First-principles data

When MgBeBN [P-3m1] is calculated with phonons alone in PBEsol, at 300 K, the electron mean free path at 300 K is 8.1 nm.
When O7Sr9 [P-3m1, #164] is calculated with phonons alone in PBEsol, at 300 K, the electron mean free path at 300 K is 10.7 nm.